Calculated properties

- sapphire (Al2O3), Si replacing Al complexed with Zr replacing Al: hybrid DFT (HSE06) (remark: shallow levels aren't counted) highest stable charge 2 e
- diamond cubic Si in Fd-3m, no. 227, substitutional Au complexed with a H interstitial defect: hybrid DFT (HSE06) (remark: shallow levels aren't counted) highest stable charge 1 e, lowest stable charge -2 e